Computed values

Q: What does r²SCAN shifted to the HSE06 gap give for Fe2MoP12 in Pbcn?
A: The refractive index in the long-wavelength limit is 4.12, the ε∞ is 16.9, the refractive index at 589 nm is 4.73, the long-wavelength birefringence is 0.041, the birefringence Δn at 589 nm is 0.221 and the direct optical absorption onset E_onset at 1 μm⁻¹ is 1.20 eV.

Task: estimate the r²SCAN+rVV10 shifted to the HSE06 gap result for AgYCaTe3 in P21/m.
Answer: refractive index in the long-wavelength limit 2.88, ε∞ 8.32, refractive index at 589 nm 3.35, long-wavelength birefringence 0.060, birefringence Δn at 589 nm 0.190 and direct optical absorption onset E_onset at 1 μm⁻¹ 1.88 eV

Q: What does r²SCAN+U shifted to the HSE06 gap give for CaCr2P4O14 in P1?
A: The refractive index in the long-wavelength limit is 1.71, the ε∞ is 2.94, the refractive index at 589 nm is 1.73, the long-wavelength birefringence is 0.029, the birefringence Δn at 589 nm is 0.032 and the Abbe number (νd) is 48.

Task: estimate the r²SCAN shifted to the HSE06 gap result for ZrAc2N2S2 in I4/mmm.
Answer: refractive index in the long-wavelength limit 2.64, ε∞ 6.95, refractive index at 589 nm 2.84, long-wavelength birefringence 0.093, birefringence Δn at 589 nm 0.074 and direct optical absorption onset E_onset at 1 μm⁻¹ 1.91 eV